First-principles data

HfZr3Au2 intermetallic (P4mm) / r2SCAN meta-GGA / DOS at EF with SOC: 0.41 per eV per atom
Ba2PdPtAu6 intermetallic (C2/m) / r2SCAN meta-GGA / DOS at EF with SOC: 0.26 per eV per atom
Zr2Te3 (zirconium telluride) (C2/c) / r²SCAN+rVV10 / DOS at EF with SOC: 0.55 per eV per atom
Ti3TaCo4 intermetallic (R-3m) / r2SCAN meta-GGA / DOS at EF with SOC: 0.70 per eV per atom / E_coh (SOC): 5.34 eV/atom
C40 Al2W / r2SCAN meta-GGA / DOS at EF with SOC: 0.66 per eV per atom / E_coh (SOC): 4.95 eV/atom
TiPd4Au5 intermetallic (P-1) / r2SCAN meta-GGA / DOS at EF with SOC: 0.49 per eV per atom
Ca2PdPt2 intermetallic (C2/c) / r2SCAN meta-GGA / DOS at EF with SOC: 0.37 per eV per atom
PdPtGe4 (Pnc2) / r2SCAN meta-GGA / DOS at EF with SOC: 0.25 per eV per atom
Sc2ZrIr intermetallic (Pnma) / r2SCAN meta-GGA / DOS at EF with SOC: 1.05 per eV per atom / E_coh (SOC): 5.59 eV/atom
LaHf2Pd9 intermetallic (P4/mmm) / r2SCAN meta-GGA / DOS at EF with SOC: 0.14 per eV per atom
UMn5P3 (uranium manganese phosphide) (Pnma) / r2SCAN meta-GGA / DOS at EF with SOC: 0.52 per eV per atom
Ca6Al2Bi intermetallic (Immm) / r2SCAN meta-GGA / DOS at EF with SOC: 0.64 per eV per atom